Calculated properties

Compound & Symmetry & Case & Functional & Remark & Result \\
\hline
orthorhombic Nb$_{2}$MoO$_{8}$ & #35 & - & CHGNet 0.3.0 (machine-learned potential) & without LO-TO splitting & ω$_{max}$(Γ) 846 cm⁻¹ \\
trigonal Cd$_{4}$Zn$_{2}$S$_{3}$Te$_{3}$ & #156 & - & HSE06 hybrid DFT & - & CBM effective mass 0.14 m0 \\
tetragonal Hf$_{8}$V & #139 & - & SG4 & doubtful: it includes the strain energy of another functional's geometry & formation enthalpy 0.17 eV atom⁻¹ \\
CoNiIn2 & P3m1 & on the lattice of AgNiIn2 & GGA-PBEsol & doubtful & mean Fermi velocity ⟨v$_{F}$⟩ 1.885 10⁵ m/s \\
rhombohedral Rh$_{2}$RuAl$_{4}$ & #160 & - & r2SCAN+rVV10 & doubtful: the average over energy may be far from the value at the Fermi level itself, and can even change the other way & density of states within about 0.2 eV of the Fermi energy 0.582 states/eV per atom \\
tetragonal Ni$_{4}$Cu$_{3}$ & #139 & biaxial ε$_{∥}$ = +0.75%, (001) plane & MACE-MPA-0 (machine-learned potential) & - & volume 11.4 Å3/atom \\
Ba2Hf13O22 & Cmce & - & MS0 & doubtful: it includes the strain energy of another functional's geometry & formation enthalpy -3.14 eV atom⁻¹ \\
GaAlSe3 & Cmc21 & - & LMBJ & - & hole effective mass (harmonic mean over directions) 0.781 m0 \\
CsAgO & I4/mmm & - & GGA-PBEsol & - & elastic modulus C$_{33}$ 46.21 GPa; elastic modulus C$_{44}$ 5.37 GPa; Poisson's ratio (Voigt–Reuss–Hill average) 0.337; polycrystalline longitudinal sound velocity 2.597 km s⁻¹; polycrystalline transverse sound velocity 1.288 km s⁻¹; θ$_{D}$^el 144.8 K \\
monoclinic In$_{4}$Al$_{2}$NSb$_{5}$ & #6 & - & HSE06 hybrid DFT & - & theoretical band-gap energy 0.00 eV \\
monoclinic Ca$_{3}$La$_{3}$As$_{2}$PS$_{3}$ & #8 & - & PET-MAD-S 1.6 (machine-learned potential) & - & lowest zone-centre optic mode frequency (negative when imaginary) 85.52 cm⁻¹ \\
cubic As$_{4}$GeS$_{8}$ & #216 & - & PET-OMat-S (machine-learned potential) & - & volume 23.4 Å3/atom \\
trigonal Rh$_{2}$Ag & #164 & - & GGA-PBEsol & - & ρ 11.99 g/cc; average nearest-neighbour interatomic distance 2.649 Å; a-axis lattice constant 2.715 Å; cell length c 6.804 Å; ⟨d$_{NN}$⟩ (Ag site, 12-fold coordination) 2.772 Å \\
In4Al2P5As & P3m1 & +1.6% biaxial strain in the (0001) plane & HSEsol & - & theoretical band-gap energy 1.44 eV \\
Bi$_{2}$O$_{2}$ClBr & - & 2D form, -2% in-plane biaxial strain & r2SCAN meta-GGA & - & theoretical band-gap energy 3.12 eV \\
Hf3FeRh2 & P4/mmm & +2.4% biaxial strain in the (001) plane & r2SCAN meta-GGA & - & a-axis lattice constant 3.294 Å; cell length c 9.386 Å; ρ 13.00 g/cc; average nearest-neighbour interatomic distance 2.783 Å; smallest first-neighbour distance of rhodium 2.794 Å; largest Rh–ligand distance in the first coordination shell 3.294 Å \\